DFT results

crystal, space group, theory, resistivity change with the assumed scattering rate scaled by 0.1 [%], "κ_el (DMFT, PM phase, T = 600 K) [W/m·K]"
W2Mn3Si, "P63/mmc, hexagonal", r²SCAN+DMFT at 600 K with a fixed double counting, 22, 18.0